Simulation summary

crystal & space group & method & result \\
\hline
Ga7Te10 & R32 & r²SCAN+rVV10 & mean on site force constant (Ga) 124 N/m; mean on site force constant (Te) 106 N/m \\
half-Heusler ErAuSn & F-43m & r²SCAN & mean on site force constant (Er) 133 N/m; mean on site force constant (Au) 118 N/m; mean on site force constant (Sn) 119 N/m \\
AgCd2InS4 & Cm & r²SCAN+rVV10 & mean on site force constant (Ag) 51 N/m; mean on site force constant (Cd) 100 N/m; mean on site force constant (In) 151 N/m; mean on site force constant (S) 128 N/m \\
LiErS2 & R-3m & r²SCAN & mean on site force constant (Li) 17 N/m; mean on site force constant (Er) 153 N/m; mean on site force constant (S) 108 N/m \\
cubic Laves phase HfCr2 & - & r²SCAN & mean on site force constant (Hf) 150 N/m; mean on site force constant (Cr) 147 N/m \\
Rb2MnU3O11 & R-3c & r²SCAN+U & mean on site force constant (Rb) 55 N/m; mean on site force constant (Mn) 102 N/m; mean on site force constant (U) 602 N/m; mean on site force constant (O) 163 N/m \\
rhombohedral GeTe & - & r²SCAN+rVV10 & mean on site force constant (Ge) 62 N/m; mean on site force constant (Te) 79 N/m \\
AgRu(SO4)2 & C2/m & r²SCAN & mean on site force constant (Ag) 43 N/m; mean on site force constant (Ru) 458 N/m; mean on site force constant (S) 1136 N/m; mean on site force constant (O) 354 N/m \\
Dy3NiGaSe7 & P63 & r²SCAN & mean on site force constant (Dy) 101 N/m; mean on site force constant (Ni) 71 N/m; mean on site force constant (Ga) 173 N/m; mean on site force constant (Se) 110 N/m \\
ScSi4B18C & C2/m & r²SCAN & mean on site force constant (Sc) 62 N/m; mean on site force constant (Si) 287 N/m; mean on site force constant (B) 347 N/m; mean on site force constant (C) 410 N/m \\
SrCaZnSbAs & Cmc21 & r²SCAN+rVV10 & mean on site force constant (Sr) 68 N/m; mean on site force constant (Ca) 80 N/m; mean on site force constant (Zn) 66 N/m; mean on site force constant (Sb) 101 N/m; mean on site force constant (As) 99 N/m \\
AgCuIn2Te4 & I-42m & r²SCAN+rVV10 & mean on site force constant (Ag) 55 N/m; mean on site force constant (Cu) 68 N/m; mean on site force constant (In) 109 N/m; mean on site force constant (Te) 115 N/m \\
Y2CoTiO6 & P21/c & r²SCAN+U & mean on site force constant (Y) 215 N/m; mean on site force constant (Co) 181 N/m; mean on site force constant (Ti) 350 N/m; mean on site force constant (O) 183 N/m \\
Ba3NbAs3O & Pnma & r²SCAN+rVV10 & mean on site force constant (Ba) 71 N/m; mean on site force constant (Nb) 381 N/m; mean on site force constant (As) 106 N/m; mean on site force constant (O) 176 N/m \\
Cs2Li3I5 & C2/m & r²SCAN+rVV10 & mean on site force constant (Cs) 26 N/m; mean on site force constant (Li) 26 N/m; mean on site force constant (I) 34 N/m \\
kotoite-type Cd3(BO3)2 & - & r²SCAN & mean on site force constant (Cd) 141 N/m; mean on site force constant (B) 574 N/m; mean on site force constant (O) 292 N/m \\